Calculated properties

When the abstraction reaction MoI4 + CH3 → MoI3 + CH3I in the gas phase is calculated with PW6B95-D3(BJ)//ωB97X-D3(BJ) (remark: the same calculation in ωB97M-V missed its lab check on transition metals' reaction enthalpies), the reaction enthalpy at 298 K is -7.2 kJ/mol.
When the Σ13 (320)[001] symmetric tilt grain boundary in fcc Cu (pulled along its normal at 0 K with the lateral lattice held, 50-site bicrystal 3.6 Å across at its narrowest with boundaries 13 Å apart) is calculated with RPBE (remark: not checked against measurements), the change in the ideal tensile strength from the perfect crystal's (that being pulled the same way in its smallest cell) is -21.4 %.